Computed values

Compound; Case; Method; Remark; Result
freestanding ZrO2 membrane with (001) faces and 6 cation layers, derived from the polar oIII polymorph (Pca2_1); c-axis polarization, 1×2 cell (53 Å²) containing 1 O vacancy and 2 Dy in place of Zr, the dopants in the outermost cation plane on the P+ side, with 2 OH⁻ adsorbed on P+ and 2 H⁺ on P−; r²SCAN+rVV10; "not checked against measurements; includes a lasting rearrangement of the host"; "average change in bond vectors upon doping, cation layer 1 counted from the polarization-positive face 0.74 Å; average change in bond vectors upon doping, cation layer 2 counted from the polarization-positive face 0.27 Å; average change in bond vectors upon doping, cation layer 3 counted from the polarization-positive face 0.09 Å; average change in bond vectors upon doping, cation layer 4 counted from the polarization-positive face 0.03 Å; average change in bond vectors upon doping, cation layer 5 counted from the polarization-positive face 0.02 Å; average change in bond vectors upon doping, cation layer 6 counted from the polarization-positive face 0.01 Å"
freestanding ZrO2 membrane with (010) faces and 6 cation layers, derived from the polar oIII polymorph (Pca2_1); polar along c, 2×1 lateral cell, bare faces, 1 La for Zr with 1 H at interstitial sites per 54 Å², at the outermost cation layer; r²SCAN+rVV10; not checked against measurements; "mean change on doping in the bond vectors of cation layer 1, counted from the face near the dopants 0.29 Å; mean change on doping in the bond vectors of cation layer 2, counted from the face near the dopants 0.21 Å; mean change on doping in the bond vectors of cation layer 3, counted from the face near the dopants 0.08 Å; mean change on doping in the bond vectors of cation layer 4, counted from the face near the dopants 0.02 Å; mean change on doping in the bond vectors of cation layer 5, counted from the face near the dopants 0.01 Å; mean change on doping in the bond vectors of cation layer 6, counted from the face near the dopants 0.00 Å"
a free-standing (101) film of 6 cation layers cut from tetragonal (P42/nmc) HfO2; indexed on a 3.6 × 3.6 × 5.2 Å cell, bare, doped with 1 La for Hf and 1 F for O per 45 Å² cell, dopants in the second cation layer; r²SCAN+rVV10; "not checked against measurements; the doped film is only metastable"; "mean change on doping in the bond vectors of cation layer 1, counted from the face near the dopants 0.60 Å; mean change on doping in the bond vectors of cation layer 2, counted from the face near the dopants 0.45 Å; mean change on doping in the bond vectors of cation layer 3, counted from the face near the dopants 0.12 Å; mean change on doping in the bond vectors of cation layer 4, counted from the face near the dopants 0.03 Å; mean change on doping in the bond vectors of cation layer 5, counted from the face near the dopants 0.01 Å; mean change on doping in the bond vectors of cation layer 6, counted from the face near the dopants 0.01 Å"